Simulation summary

tetragonal intermetallic Y4ScAg5 (P4/mmm, No. 123); DFT (r2SCAN); product of resistivity and electron mean free path along the least favourable axis: 19.9 ×10⁻¹⁶ Ω m²